Simulation summary

Task: estimate the r2SCAN with HSE06 band edges + a polaron self-interaction correction result for Ag on Al's site in ScAl7N8 (space group Cm) (an ordered alloy, on the 2a site with 4 N neighbours at a mean 1.91 Å, in the growth that favours it most, with chemical potentials relative to the elements of 0 eV for Ag and -2.23 eV for Al) (remark: the host itself is unstable; the chemical potentials are unsure; not checked against measurements).
Answer: formation energy (charge -1, Fermi level at VBM) 7.26 eV